Calculated properties

crystal & case & functional & remark & result \\
\hline
Ta dopant on the Zr site at the 180° (010) domain wall in orthorhombic Pca2_1 ZrO$_{2}$ & tetragonal order parameter of opposite sign on the two sides, polar layers in registry, local Pbca stacking, charge q = +1, defect at (0, 0, 0) referred to the nonpolar parent cell, 54 Å² of wall per defect, wall moves by O shifting across the cation plane & r2SCAN+rVV10 & not checked against measurements; uncorrected for its images' field, which can attract the wall & domain-wall step barrier through the defect, easier direction 0.783 eV; energy barrier for the DW to step through the point defect, hard direction of motion 0.793 eV; ΔE$_{barrier}$ for the DW to pass the defect, overall, easier direction 0.822 eV; overall energy barrier for the domain wall to pass the defect, harder direction 0.823 eV \\
Si on the Hf sublattice paired with a missing O atom at the 180° ferroelectric domain wall on (010) in polar orthorhombic (Pca2₁) Hf$_{0.5}$Zr$_{0.5}$O$_{2}$ & sign change of the tetragonal order parameter at a locally Pbca wall, polar sheets in register, layer-by-layer cation order along c, charge 0 defect at (x, y, z) = (0, 0, 0) and (0.25, -0.25, 0.25) of the nonpolar parent cell, 3-fold O site, one such defect every 53 Å² of wall, O crosses the metal plane during wall migration & PBEsol on r2SCAN+rVV10 geometries & not checked against measurements; the defect partly reverses its neighbours; a lower path may be missing; an upper bound & domain-wall step barrier through the defect, easier direction 0.385 eV; energy barrier for the DW to step through the point defect, hard direction of motion 0.718 eV; ΔE$_{barrier}$ for the DW to pass the defect, overall, easier direction 1.474 eV; overall energy barrier for the domain wall to pass the defect, harder direction 1.474 eV \\
tetragonal BaTiO$_{3}$ with an oxygen vacancy at a 180° domain wall on the (100) plane & biaxially clamped to SrTiO$_{3}$ along a and b, defect charge state +2, located at (0.5, 0.5, 0) of the paraelectric parent cell, periodic wall area 65 Å² per defect, wall moved without bending & PBEsol on r2SCAN+rVV10 geometries & not checked against measurements; the defect partly reverses its neighbours; uncorrected for its images' field, which can attract the wall & domain-wall step barrier through the defect, easier direction 0.167 eV; energy barrier for the DW to step through the point defect, hard direction of motion 0.167 eV; ΔE$_{barrier}$ for the DW to pass the defect, overall, easier direction 0.343 eV; overall energy barrier for the domain wall to pass the defect, harder direction 0.344 eV \\
Y dopant on the Hf site at the 180° (010) domain wall in orthorhombic Pca2_1 Hf$_{0.5}$Zr$_{0.5}$O$_{2}$ & with the tetragonal pattern kept and the polar layers in register, cations ordered in planes that alternate along c, at -2% biaxial strain across the polar axis, charge -1, defect at (0, 0, 0) of the non-polar parent's cell, one defect per 53 Å² of wall, wall moving with oxygen staying in its cation tetrahedron & PBEsol on r2SCAN+rVV10 geometries & not checked against measurements; the periodic cell distorts the wall's potential step; a lower state, in which the wall leaves or distant rows reverse, isn't counted; corrected for a drift in the clean cell's energy; uncorrected for its images' field, which can attract the wall & domain-wall step barrier through the defect, easier direction 0.042 eV; energy barrier for the DW to step through the point defect, hard direction of motion 0.296 eV \\
Hf dopant on the Zr site at the 180° (100) domain wall in orthorhombic Pca2_1 ZrO$_{2}$ & with the tetragonal pattern reversed and the polar layers in register, charge 0, defect at (0, 0, 0) of the non-polar parent's cell, one defect per 51 Å² of wall, wall moving with oxygen crossing the cation plane & r2SCAN+rVV10 & not checked against measurements & domain-wall step barrier through the defect, easier direction 0.096 eV; energy barrier for the DW to step through the point defect, hard direction of motion 0.118 eV; ΔE$_{barrier}$ for the DW to pass the defect, overall, easier direction 0.129 eV; overall energy barrier for the domain wall to pass the defect, harder direction 0.133 eV; pristine-wall migration barrier for the same area of wall 0.077 eV \\
Ca in place of Pb at the 180° domain wall on (100) in tetragonal PbTiO3 & with a and b clamped to SrTiO3, charge 0, defect at (0, 0, 0) of the non-polar parent's cell, one defect per 65 Å² of wall, wall moving held flat & HSE06 on r2SCAN+rVV10 geometries & not checked against measurements; may not be converged with the cell's length & domain-wall step barrier through the defect, easier direction 0.401 eV; energy barrier for the DW to step through the point defect, hard direction of motion 0.419 eV; ΔE$_{barrier}$ for the DW to pass the defect, overall, easier direction 0.425 eV; overall energy barrier for the domain wall to pass the defect, harder direction 0.427 eV; pristine-wall migration barrier for the same area of wall 0.402 eV \\
V_O at the 180° (010) domain wall in orthorhombic Pca2_1 HfO$_{2}$ & with the tetragonal pattern reversed and the polar layers in register, which is locally Pbca, charge 0, defect at (0.25, 0.75, 0.25) of the non-polar parent's cell, 3-fold O site, one defect per 53 Å² of wall, wall moving with oxygen staying in its cation tetrahedron & r2SCAN+rVV10 & not checked against measurements & domain-wall step barrier through the defect, easier direction 1.872 eV; energy barrier for the DW to step through the point defect, hard direction of motion 1.932 eV; ΔE$_{barrier}$ for the DW to pass the defect, overall, easier direction 2.137 eV; overall energy barrier for the domain wall to pass the defect, harder direction 2.137 eV; pristine-wall migration barrier for the same area of wall 2.124 eV \\
Y in place of Al at the 180° domain wall on (21-30) in wurtzite AlN & an IDB* with a kink every 2½ cells, whose step moves those kinks, charge 0, one defect per 82 Å² of wall & r2SCAN+rVV10 & not checked against measurements & domain-wall step barrier through the defect, easier direction 0.795 eV; energy barrier for the DW to step through the point defect, hard direction of motion 0.827 eV; ΔE$_{barrier}$ for the DW to pass the defect, overall, easier direction 1.181 eV; overall energy barrier for the domain wall to pass the defect, harder direction 1.198 eV; pristine-wall migration barrier for the same area of wall 1.025 eV \\
substitutional Sc on the Li site at the 180° (11$\bar{2}$0) domain wall of LiNbO$_{3}$ (R3c) & wall of Y type, charge +2, defect at (0.25, 0.25, 0.25) in the non-polar parent phase's rhombohedral cell, coverage of one defect per 82 Å² of wall & r2SCAN+rVV10 & not checked against measurements; uncorrected for its images' field, which can attract the wall & domain-wall step barrier through the defect, easier direction 0.613 eV; energy barrier for the DW to step through the point defect, hard direction of motion 0.654 eV; ΔE$_{barrier}$ for the DW to pass the defect, overall, easier direction 0.720 eV; overall energy barrier for the domain wall to pass the defect, harder direction 0.730 eV \\
proton bound to O at the 180° domain wall on (11-20) in R3c LiNbO3 & wall of Y type, charge +1, defect at (0.625, 0.875, 0.25) in the non-polar parent phase's rhombohedral cell, coverage of one defect per 82 Å² of wall & r2SCAN on r2SCAN+rVV10 geometries & not checked against measurements; uncorrected for its images' field, which can attract the wall & domain-wall step barrier through the defect, easier direction 0.220 eV; energy barrier for the DW to step through the point defect, hard direction of motion 0.252 eV; ΔE$_{barrier}$ for the DW to pass the defect, overall, easier direction 0.440 eV; overall energy barrier for the domain wall to pass the defect, harder direction 0.468 eV \\
Y dopant on the Hf site at the 180° (100) domain wall in orthorhombic Pca2_1 HfO$_{2}$ & with the tetragonal pattern reversed and the polar layers in register, charge -1, defect at (0, 0, 0) of the non-polar parent's cell, one defect per 51 Å² of wall, wall moving with oxygen crossing the cation plane & LDA on r2SCAN+rVV10 geometries & not checked against measurements; uncorrected for its images' field, which can attract the wall & domain-wall step barrier through the defect, easier direction 0.047 eV; energy barrier for the DW to step through the point defect, hard direction of motion 0.203 eV; ΔE$_{barrier}$ for the DW to pass the defect, overall, easier direction 0.283 eV; overall energy barrier for the domain wall to pass the defect, harder direction 0.301 eV \\
As_N at the 180° (21$\bar{3}$0) domain wall in wurtzite GaN & IDB* model, kink interval 2½ cells, step mechanism: kink motion, charge: 0, wall area per defect: 87 Å² & HSE06 on r2SCAN+rVV10 geometries & not checked against measurements & domain-wall step barrier through the defect, easier direction 0.922 eV; energy barrier for the DW to step through the point defect, hard direction of motion 0.934 eV; ΔE$_{barrier}$ for the DW to pass the defect, overall, easier direction 1.298 eV; overall energy barrier for the domain wall to pass the defect, harder direction 1.335 eV; pristine-wall migration barrier for the same area of wall 1.137 eV \\